DFT results

Zr2Ti2Pt3Si5 [C2], on the lattice of Zr2Ti2Ge3Si5 by DFT (r2SCAN) => N(E) within ~0.4 eV of EF 0.629 states/eV per atom
V₂WNbO₈ [Cmm2], +2.4% biaxial strain in the (100) plane by LAK => N(E) within ~0.4 eV of EF 0.186 states/eV per atom, spin polarization near the Fermi level 47.58 %, maximum site-projected spin moment 1.751 μB
Pt₄S₃Se₅ [P3m1], +4.5% shear strain between [0001] and [1-100] by optB88-vdW => N(E) within ~0.4 eV of EF 0.181 states/eV per atom, strain-induced change in total energy 2.728 meV/atom, shear stress 0.852 GPa
Nb₃TiC₂N₂ [P3m1] by DFT (LDA) => N(E) within ~0.4 eV of EF 0.528 states/eV per atom